crystal  space group  system  functional  remark  magnetic moment per atom [Bohr magnetons per atom]
MnRh  Pm-3m  -  DFT-PBEsol  not the ground state  0.00
LiIn3Mn4Sn4  I4mm  -  DFT-r2SCAN  -  1.23
MnRh2Ga  Fm-3m  +1.5% uniaxial strain along [001], other dimensions held  DFT-r2SCAN  -  1.10
MnCo4Ga3  R-3m  -  DFT-r2SCAN  -  0.72
Fe2CoIr6  P-31m  +1.5% biaxial strain in the (0001) plane  DFT-PBEsol  -  0.73
ZrV2S3Se3  P3m1  -  rVV10  -  0.24
BaMnAs  P4/nmm  on the lattice of BaMnP  DFT-r2SCAN  -  0.92
Ru2Ni3  C2/m  -  LDA (VWN)  -  0.16
Co3RuPd4Si4  I-42m  -  r2SCAN+rVV10  -  0.30
InGaAlVAs4  Pm  +0.8% uniaxial strain along [100]  DFT (LDA)  -  0.25
Ca2FeWO6  Fm-3m  -  DFT-PBEsol  -  0.40
CaOsRuO6  P312  on the lattice of SrOsRuO6  DFT (LDA)  -  0.00